Calculated properties

formula; space group; system; method; remark; result
hexagonal AlCrTaC; P63mc, #186; (10-10) slab, 7.7-Å-thick slab; hybrid DFT (HSE06); -; workfunction 4.4 eV
trigonal ordered Hf0.5Zr0.5SSe; P3m1, #156; Cl_S defect (site 3 of 4), 1 of 12 replaced; r²SCAN+D3(BJ); doubtful: the moment doesn't fit the electron count, so bands are partly filled on this k-mesh; "computed maximum gap around the Fermi energy 0.618 eV; computed energy gap between occupied and unoccupied states 0.000 eV"
orthorhombic Al6NbTi5; Immm, #71; (001) slab, 5.9-Å-thick slab; rev-vdW-DF2; doubtful: it includes the strain energy of another functional's geometry; E_surf 1.9 J/m2
tetragonal Ga2ZnS4; P-42m, #111; As_S defect, 1 of 16 replaced; DFT-LDA; doubtful: it includes the strain energy of another functional's geometry; substitution energy E_sub 2.3 eV
orthorhombic ZnHf3O; Cmcm, #63; (110) slab, 9.6-Å-thick slab; vdW-DF3-opt1; -; electronic DOS in a window of about ±0.2 eV centered on the Fermi energy 0.926 states/eV per atom
tetragonal PdCs2H4; I4/mmm, #139; -; hybrid DFT (HSE06); -; formation energy from the elements -0.4 eV atom⁻¹
orthorhombic Ni6PdCo; Cmmm, #65; Au_Ni defect (site 3 of 3), 1 of 24 replaced; DFT (PBEsol); -; substitution energy E_sub 0.7 eV
hexagonal In5NiY3; P-62m, #189; (10-10) slab, 6.4-Å-thick slab; HSEsol; -; computed VBM–CBM gap 0.0 eV